BEEF-vdW gives a (1 0 0)-oriented surface of Co5Ti (Cmmm) (5.2 Å thick film) (remark: doubtful) a net magnetic moment μ of 1.1 μB per atom.

rVV10 predicts that the (100) surface of PdPtGe (I-4m2) (7.9 Å film) has a work function of 5.1 eV.

HSE06 predicts that In5AlZr12N6 (P-62m) (remark: doubtful: it includes the strain energy of another functional's geometry) has a Zr2InN–Zr2AlN mixing energy (P63/mmc endmembers as reference) of 4.023 meV per atom.

r²SCAN-L gives a neutral native silver interstitial in Ag3Ca5 (Fmmm) (cell size N_atoms = 32) a DOS near EF (about ±0.4 eV) of 0.672 states/eV per atom.